## VCr₂S₄ in Pbam
r²SCAN results
abs(C_Q) for V: 2.71 MHz
maximum vanadium nuclear quadrupole resonance (NQR) frequency: 0.559 MHz

## Os₂NiCaO₈ in Cmmm
r²SCAN+U results
abs(C_Q) for Ni: 4.64 MHz
maximum nickel nuclear quadrupole resonance (NQR) frequency: 2.36 MHz

## IrMoNb₂ in P4/mmm
r²SCAN results
abs(C_Q) for Mo: 3.09 MHz
maximum molybdenum nuclear quadrupole resonance (NQR) frequency: 0.928 MHz

## MnSbSe₄ in C2/m
r²SCAN+rVV10 results
abs(C_Q) for Sb: 25.0 MHz
maximum antimony nuclear quadrupole resonance (NQR) frequency: 7.50 MHz

## BiZnBaAs in I4/mmm
r²SCAN+rVV10 results
abs(C_Q) for Zn: 2.08 MHz
maximum zinc nuclear quadrupole resonance (NQR) frequency: 0.624 MHz
EFG V_zz (Bi): -100 ×10²¹ V/m²
asymmetry parameter η of the Bi EFG tensor: 0.19
abs(C_Q) for Bi: 1023 MHz
maximum bismuth nuclear quadrupole resonance (NQR) frequency: 170 MHz

## matlockite-type SrBrF in P4/nmm
r²SCAN results
abs(C_Q) for Br: 21.4 MHz
maximum bromine nuclear quadrupole resonance (NQR) frequency: 10.7 MHz
EFG V_zz (F): -0.24 ×10²¹ V/m²
asymmetry parameter η of the F EFG tensor: 0.00

## GaPt₂LaSi in P4/nmm
r²SCAN results
abs(C_Q) for Ga: 10.9 MHz
maximum gallium nuclear quadrupole resonance (NQR) frequency: 5.44 MHz
EFG V_zz (Si): -2.68 ×10²¹ V/m²
asymmetry parameter η of the Si EFG tensor: 0.00

## AlAuZr₂ in P4/mmm
r²SCAN results
abs(C_Q) for Al: 9.62 MHz
maximum aluminum nuclear quadrupole resonance (NQR) frequency: 2.89 MHz